Crystal	Case	Functional	Remark	Energy of the parent bulk crystal relative to the bulk monoclinic (P21/c) phase [meV per cation]
Pca2_1 Hf0.5Zr0.5O2 (101) slab in vacuum (8 cation layers)	polar axis along c, alternating Hf and Zr planes, 1 HF adsorbed per 37 Å² surface cell on each side	r²SCAN on r²SCAN+rVV10 geometries	not checked against measurements	54.6
free-standing (010) slab of nonpolar orthorhombic (Pbcn) HfO2 with 6 cation layers	1 adsorbed H2O per face per 25 Å² surface unit cell, indices based on a 4.9 × 5.7 × 5.2 Å unit cell	PBEsol on r²SCAN+rVV10 geometries	not checked against measurements	133.1